Computed values

Formula & Space group & System & measured & Theory & Result \\
\hline
Hf5Zr2C3N4 & Cm, #8 & Sn on the Zr site (Sn_Zr) (next to 3 C and 3 N), 1 in 6 & - & DFT-r2SCAN & substitution energy E_sub 6.16 eV \\
BaAg10Zn2 & P-1 & neutral Ag vacancy (site 6 of 6), 26-atom cell & - & DFT-HSE06 & mean density of states in a window of roughly ±0.4 eV centred on E_F 0.293 states/eV per atom \\
Sc4AgGa2Al & R-3m, #166 & neutral Ag vacancy (V_Ag), 32-atom cell, from the pure elements & - & PET-OMAD-S (machine-learned potential) & formation energy E_f 0.96 eV \\
Pb6S2SeTe3 & C2/m, #12 & (010)-oriented surface, 13.2 Å film & - & vdW-DF2 & IP 5.03 eV \\
TiTaMoIr & F-43m, #216 & (110)-oriented surface, 4.4 Å film & - & BEEF-vdW & mean density of states in a window of roughly ±0.2 eV centred on E_F 0.876 states/eV per atom \\
In3Sn & Pm-3m & (111) surface, 13.6 Å film & - & r2SCAN+SOC & work function φ 4.01 eV \\
molybdenum ditelluride & - & freestanding sheet & - & optB86b-vdW & IP 5.05 eV \\
manganese disulfide & P-3m1, #164 & - & MnS2 (Pa-3): ordered moment = 5 μB (for Mn, 4.2 K) & LDA (VWN) & mean density of states in a window of roughly ±0.2 eV centred on E_F 0.483 states/eV per atom; Fermi velocity averaged over the Fermi surface 2.260 10⁵ m/s; spin polarization near E_F -33.62 %; maximum site-projected spin moment 2.781 μB \\